First-principles data

formula, system, method, remark, result
aluminum–cobalt neutral-atom pair in isolation, "lowest electronic state found, classical scattering by the repulsive part of the potential, by centre-of-mass energy", scalar-relativistic LDA, not checked against measurements, momentum-transfer cross section at 100 eV 2.76 Å²; momentum-transfer cross section at 300 eV 1.68 Å²; momentum-transfer cross section at 1000 eV 0.806 Å²; momentum-transfer cross section at 3000 eV 0.370 Å²
"NH2/NH-terminated amorphous Si3N4 (4.3 NH2/nm², 4.3 NH/nm²)", "reaction [CHO2]* + Ru(EtCp)2 → EtCp* + [CHO2]Ru(EtCp) (Ru(EtCp)2 = bis(ethylcyclopentadienyl)ruthenium) at a full inhibitor layer of HCOOH (bound by HCOOH + NH2* → CHO2* + NH3; 4.3 per nm²), less one molecule per cell,, 1.16 nm² cell", optB88-vdW//r2SCAN+rVV10, "not checked against measurements; a higher saddle may lie on the way; crowded by its periodic images; from a constrained structure, not a true saddle; its edge-sharing tetrahedra may be unusually reactive; one patch of a glass that a learned potential made; the slab has a lower form", "ETS − EIS, with the adsorbed state as initial state (IS) 4.16 eV"
"interstitial H in loosely packed, low-density amorphous InGaZnO4 (4.75 g/cm³)", 168-atom sample no. 8, DD-PBE0 + transition-state theory with r2SCAN prefactors, "a learned potential made the glass; the activation energy is too high, to judge by measurements", "log10 defect diffusivity (cm²/s), 100 °C, EF at conduction band minimum, trapping at q = -1 -31.9; log10 defect diffusivity (cm²/s), 200 °C, EF at conduction band minimum, trapping at q = -1 -25.6; log10 defect diffusivity (cm²/s), 300 °C, EF at conduction band minimum, trapping at q = -1 -21.5; log10 defect diffusivity (cm²/s), 400 °C, EF at conduction band minimum, trapping at q = -1 -18.6"
molecule of H2 occupying an interstice in an amorphous oxide of Ga and Zn in the atomic ratio 2:1, "Fermi level at the conduction band minimum, against H2 gas", HISS, a learned potential made the glass; not checked against measurements, standard deviation of the formation energy across sites next to voids where H2 remains intact (q = 0) 0.10 eV